Calculated properties

Task: estimate the PBE+D3(BJ) result for the (110) face of clinocervantite (antimony dioxide) (7.9 Å film).
Answer: vacuum work function 6.28 eV

Task: estimate the DFT (PBEsol) result for the (010) face of Ag2CuSn (P21/m) (9.1 Å film).
Answer: vacuum work function 4.60 eV

Task: estimate the DFT (LDA) result for a two-dimensional crystal of CoFeO4 (P2/m) (1 layer).
Answer: vacuum work function 7.82 eV

Q: What does r²SCAN+D3(BJ) give for a two-dimensional crystal of CuO2Sn (P4mm) (3 layers) (remark: doubtful)?
A: The vacuum work function is 5.25 eV.

Q: What does DFT (PBEsol) give for a neutral antimony-on-tellurium antisite (site 2 of 6) in a sheet of BiSb3Te6 (20-atom cell) (remark: doubtful)?
A: The vacuum work function is 4.98 eV.

Task: estimate the DFT (PBE) result for the (11-20) face of Ge4NiRu (R-3m) (4.1 Å film).
Answer: vacuum work function 4.46 eV

Task: estimate the DFT (PBEsol) result for the (0001) face of hematite (diiron trioxide) (8.8 Å film) (remark: doubtful).
Answer: vacuum work function 3.76 eV
Experiment gives the (0001) surface of Fe2O3 (R-3c) a work function of 4.5 eV (α, single crystal, (0001) face, ion-bombarded surface).

Q: What does DFT (r2SCAN) give for the (100) surface of La4BiSb (I4mm) (9.4 Å film)?
A: The vacuum work function is 2.84 eV.

Q: What does rev-vdW-DF2 give for the (10-10) face of hcp technetium (P63/mmc) (9.4 Å film)?
A: The vacuum work function is 4.75 eV.
In experiments on Tc (P63/mmc), the work function is 4.88 eV (polycrystal).

Task: estimate the DFT (LDA) result for the (11-20) face of HfN2W (P-6m2) (7.3 Å film).
Answer: vacuum work function 4.45 eV

Q: What does DFT (LDA) give for a two-dimensional crystal of Se4SnTa (P2/m) (3 layers)?
A: The vacuum work function is 5.59 eV.

Q: What does DFT (LDA) give for the (110) face of C2HfNb (P4/mmm) (6.8 Å film)?
A: The vacuum work function is 3.69 eV.

Q: What does DFT (PBEsol) give for a two-dimensional crystal of iron monoselenide?
A: The vacuum work function is 4.37 eV.

Task: estimate the r²SCAN+D3(BJ) result for a sheet of YCI (C2/m) (1 layer).
Answer: vacuum work function 4.39 eV

Q: What does DFT (PBE) give for a bromine dopant on a tellurium site (next to 1 Hf and 2 Zr) in a sheet of HfNbTe6Zr (1 in 18) (remark: doubtful)?
A: The vacuum work function is 4.57 eV.

Task: estimate the r²SCAN+SOC result for the (11-20) face of GeHg2Li4Mg (R3m) (6.8 Å film).
Answer: vacuum work function 3.79 eV

Q: What does DFT (PBEsol) give for the (010) face of C5HfTa2V2 (Imm2) (8.8 Å film)?
A: The vacuum work function is 3.91 eV.

Q: What does DFT (PBE) give for a chlorine dopant on an oxygen site (site 2 of 2) in a sheet of molybdenum dioxydibromide (12.5% Cl)?
A: The vacuum work function is 6.03 eV.

Task: estimate the DFT (PBE) result for the (0001) surface of Pt2Ga3 (P-3m1) (20.9 Å film).
Answer: vacuum work function 4.36 eV

Q: What does DFT (LDA) give for the (110) face of Al5Co2 (C2/m) (10.4 Å film)?
A: The vacuum work function is 4.59 eV.

Task: estimate the DFT (PBEsol) result for the (110) face of L10 iron platinum (P4/mmm) (3.8 Å film).
Answer: vacuum work function 5.12 eV

Q: What does DFT (PBE) give for the (010) surface of NiSb2 (Pnnm) (9.6 Å film)?
A: The vacuum work function is 4.54 eV.

Task: estimate the rev-vdW-DF2 result for the (010) face of C5NbTa2V2 (Immm) (6.6 Å film).
Answer: vacuum work function 4.09 eV

Task: estimate the DFT (LDA) result for the (10-10) face of L11 CuNi (R-3m) (5.6 Å film).
Answer: vacuum work function 5.17 eV

Task: estimate the DFT (LDA) result for a (100)-oriented film of nickel monogermanide (about 8 Å thick, with Si for the outermost Ge).
Answer: vacuum work function 4.98 eV

Q: What does DFT (r2SCAN) give for the (11-20) face of CPTiW (R3m) (6.3 Å film)?
A: The vacuum work function is 4.25 eV.

Task: estimate the DFT (PBEsol) result for a (11-20)-oriented film of calcium disilicide (about 8 Å thick, with Sr for the outermost Ca).
Answer: vacuum work function 3.36 eV

Task: estimate the DFT (LDA) result for the (100) surface of Ta2NbAl9 (C2/m) (4.2 Å film).
Answer: vacuum work function 4.49 eV

Q: What does rVV10 give for a two-dimensional crystal of ordered Sn0.5Ge0.5Se (Pmc21) (5 layers) (remark: doubtful)?
A: The vacuum work function is 4.98 eV.

Task: estimate the DFT (PBE) result for the (100) face of α-molybdenum digermanide (9.5 Å film).
Answer: vacuum work function 4.83 eV

Task: estimate the DFT (r2SCAN) result for the (0001) face of Nb3Te4 (P63/m) (9.1 Å film).
Answer: vacuum work function 4.49 eV

Q: What does PBEsol+D3(BJ) give for a two-dimensional crystal of CdClHgP (R3m) (2 layers) (remark: doubtful: the k-mesh, or the interpolation on it, may be too coarse)?
A: The vacuum work function is 4.40 eV.